DFT results

At the GGA-PBEsol level, AlPdRh2 (P4/mmm) shows a volume per atom of 13.7 Å^3/atom.

According to PET-OMat-S (machine-learned potential), N2Nb4SSn (P-6m2) has a lowest Γ-point phonon frequency excluding acoustic modes (imaginary reported as negative) of 73.16 cm-1.

According to HSE, NaCl-type scandium monosulfide (remark: without LO-TO splitting) has a highest-frequency Γ mode without LO–TO splitting of 328 cm-1.

According to GGA-PBEsol, SrO2 (Cmcm) (+1% biaxial strain in the (001) plane) has a lowest Γ-point phonon frequency excluding acoustic modes (imaginary reported as negative) of 106.7 cm-1, a direction-averaged optical dielectric constant of 2.834 and a n_avg (long-wavelength limit, mean over directions) of 1.684.